Co1 Zr5 (space group P4/mmm)
functional: PBEsol+DMFT
largest local d moment surviving at long times in the paramagnet: 0.473 Bohr magnetons
max. d-shell μ_inst: 1.498 Bohr magnetons
quasiparticle mass enhancement 1/Z: 1.195

As2 Fe3 (space group P-3m1), on the lattice of Ru3As2
functional: PBEsol+DMFT
largest local d moment surviving at long times in the paramagnet: 1.958 Bohr magnetons
max. d-shell μ_inst: 2.408 Bohr magnetons
quasiparticle mass enhancement 1/Z: 3.790

Ga1 Ni1 Ti2 (space group P4/mmm), on the lattice of Sc2NiGa
functional: PBEsol+DMFT
largest local d moment surviving at long times in the paramagnet: 0.409 Bohr magnetons
max. d-shell μ_inst: 1.694 Bohr magnetons
quasiparticle mass enhancement 1/Z: 1.538

Ni2 Sb1 Sn1 (space group P-6m2)
functional: PBEsol+DMFT
largest local d moment surviving at long times in the paramagnet: 0.068 Bohr magnetons
max. d-shell μ_inst: 0.965 Bohr magnetons
quasiparticle mass enhancement 1/Z: 1.230

Ir4Co (space group R-3m)
functional: PBEsol+DMFT
largest local d moment surviving at long times in the paramagnet: 0.811 Bohr magnetons
max. d-shell μ_inst: 1.670 Bohr magnetons
quasiparticle mass enhancement 1/Z: 1.518

ScZrNi4Al2 (space group P-6m2)
functional: PBEsol+DMFT
largest local d moment surviving at long times in the paramagnet: 0.052 Bohr magnetons
max. d-shell μ_inst: 1.001 Bohr magnetons
quasiparticle mass enhancement 1/Z: 1.108

CaCuMnGe2 (space group I-4m2)
functional: PBEsol+DMFT
largest local d moment surviving at long times in the paramagnet: 3.247 Bohr magnetons
max. d-shell μ_inst: 3.446 Bohr magnetons

CaTiN2 (space group P4/nmm)
functional: PBEsol+DMFT
largest local d moment surviving at long times in the paramagnet: 0.067 Bohr magnetons
max. d-shell μ_inst: 1.352 Bohr magnetons

TiCoGe (space group P-62m), +3.6% biaxial strain in the (0001) plane, other dimensions held
functional: PBEsol+DMFT
largest local d moment surviving at long times in the paramagnet: 0.353 Bohr magnetons
max. d-shell μ_inst: 1.620 Bohr magnetons
quasiparticle mass enhancement 1/Z: 1.494

GeNb2SiSb2 (space group P-4m2)
functional: PBEsol+DMFT
largest local d moment surviving at long times in the paramagnet: 0.043 Bohr magnetons
max. d-shell μ_inst: 1.717 Bohr magnetons
quasiparticle mass enhancement 1/Z: 1.070

Ru1 Ti3 (space group Cmcm)
functional: PBEsol+DMFT
largest local d moment surviving at long times in the paramagnet: 0.210 Bohr magnetons
max. d-shell μ_inst: 1.677 Bohr magnetons
quasiparticle mass enhancement 1/Z: 1.175

Hf2TiN2 (space group R-3m), +2.25% shear strain between [0001] and [1-100]
functional: PBEsol+DMFT
largest local d moment surviving at long times in the paramagnet: 0.082 Bohr magnetons
max. d-shell μ_inst: 1.406 Bohr magnetons
quasiparticle mass enhancement 1/Z: 1.052

VP4 (vanadium tetraphosphide) (space group C2/c), -0.8% biaxial strain in the (100) plane
functional: PBEsol+DMFT
largest local d moment surviving at long times in the paramagnet: 0.570 Bohr magnetons
max. d-shell μ_inst: 1.948 Bohr magnetons
quasiparticle mass enhancement 1/Z: 1.565

Cs1 S2 V1 (space group C2/c), -1% uniaxial strain along [010]
functional: PBEsol+DMFT
largest local d moment surviving at long times in the paramagnet: 0.786 Bohr magnetons
max. d-shell μ_inst: 1.845 Bohr magnetons
quasiparticle mass enhancement 1/Z: 2.005

Li1 Pd1 Rh1 Zn1 (space group F-43m)
functional: PBEsol+DMFT
largest local d moment surviving at long times in the paramagnet: 0.103 Bohr magnetons
max. d-shell μ_inst: 1.006 Bohr magnetons
quasiparticle mass enhancement 1/Z: 1.154

Mo1 O6 Rb1 Te1 (space group P312), +1% uniaxial strain along [0001], other dimensions held
functional: PBEsol+DMFT
largest local d moment surviving at long times in the paramagnet: 0.368 Bohr magnetons
max. d-shell μ_inst: 1.593 Bohr magnetons
quasiparticle mass enhancement 1/Z: 1.590

Fe1 Mn2 Ti3 (space group P4/mmm), -1.5% biaxial strain in the (001) plane
functional: PBEsol+DMFT
largest local d moment surviving at long times in the paramagnet: 0.386 Bohr magnetons
max. d-shell μ_inst: 1.918 Bohr magnetons
quasiparticle mass enhancement 1/Z: 1.350

Mn4 Sc1 Ti1 (space group F-43m), -1% biaxial strain in the (111) plane
functional: PBEsol+DMFT
largest local d moment surviving at long times in the paramagnet: 0.669 Bohr magnetons
max. d-shell μ_inst: 2.124 Bohr magnetons
quasiparticle mass enhancement 1/Z: 1.610

NiAl2 (space group Fm-3m)
functional: PBEsol+DMFT
largest local d moment surviving at long times in the paramagnet: 0.015 Bohr magnetons
max. d-shell μ_inst: 0.924 Bohr magnetons
quasiparticle mass enhancement 1/Z: 1.059

delafossite PdCoO2 (space group R-3m), +1.5% uniaxial strain along [0001]
functional: PBEsol+DMFT
largest local d moment surviving at long times in the paramagnet: 0.070 Bohr magnetons
max. d-shell μ_inst: 1.035 Bohr magnetons
quasiparticle mass enhancement 1/Z: 1.246

Rh1 Ta1 (space group P4/mmm)
functional: PBEsol+DMFT
largest local d moment surviving at long times in the paramagnet: 0.034 Bohr magnetons
max. d-shell μ_inst: 1.252 Bohr magnetons
quasiparticle mass enhancement 1/Z: 1.034

Fe2CoGe (space group C2/m)
functional: PBEsol+DMFT
largest local d moment surviving at long times in the paramagnet: 1.939 Bohr magnetons
max. d-shell μ_inst: 2.394 Bohr magnetons

Au1 Ni4 (space group C2/m)
functional: PBEsol+DMFT
largest local d moment surviving at long times in the paramagnet: 0.410 Bohr magnetons
max. d-shell μ_inst: 1.043 Bohr magnetons
quasiparticle mass enhancement 1/Z: 2.752

Si4 Ta1 V1 (space group Cm)
functional: PBEsol+DMFT
largest local d moment surviving at long times in the paramagnet: 0.195 Bohr magnetons
max. d-shell μ_inst: 1.833 Bohr magnetons
quasiparticle mass enhancement 1/Z: 1.091